DFT results

Hf4ZnGa [P4/mcc] by r2SCAN → D(E) averaged from about 0.4 eV below to about 0.4 eV above E$_F$ 0.986 states/eV per atom
tetragonal Ir-Co compound Ir$_8$Co [I4/mmm, #139], neutral Ir vacancy (next to 1 Co and 11 Ir), supercell of 27 atoms by r2SCAN → D(E) averaged from about 0.4 eV below to about 0.4 eV above E$_F$ 1.027 states/eV per atom, near-E$_F$ spin polarization 0.93 %, total spin moment m$_s$ of the cell 4.52 Bohr magnetons, max. atomic spin moment m$_s$ 1.907 Bohr magnetons